Calculated properties

formula; space group; case; functional; remark; VBM depth below vacuum [eV]; measured
stishovite (silicon dioxide); -; (100)-oriented surface, 4.2 Å film; WC; -; 8.8; SiO2 (amorphous): ionisation energy = 9.4 eV
Cd2P3I; C2/c; (001)-oriented surface, 11.1 Å film; GGA-PBEsol; doubtful: a missing or small moment may come from starting with too little spin, or none; 5.0; -
tetragonal thallium indium ditelluride; -; (101)-oriented surface, 10.9 Å film; r²SCAN+rVV10; -; 5.1; -
GaAlAs2; Cm; (010)-oriented surface, 10.1 Å film; MS2; -; 5.4; -
SnSSe; P-3m1; 2D sheet, 3 layers; PBE0@PBE; doubtful; 7.2; -
germanium monotelluride; Pnma; (001)-oriented surface, 8.5 Å film; DFT-LDA; -; 4.8; -
Si3C; P3m1; (11-20)-oriented surface, 6.7 Å film; r²SCAN; -; 4.9; -
zirconium titanate; C2/m; (110)-oriented surface, 7.4 Å film; DFT-LDA; -; 7.3; -
GaAlN2; Pmn21; (100)-oriented surface, 7.9 Å film; HSE06@PBE; -; 6.6; -
CdAs; -; slab model of the (010) surface, about 8 Å thick; PBE+D4; -; 4.4; -
hafnium orthosilicate; Cmmm; (010)-oriented surface, 13.0 Å film; GGA-PBEsol; -; 7.3; -
manganese iodide; P-3m1; 2D sheet, 1 layer; rev-vdW-DF2; not the ground state; 5.5; -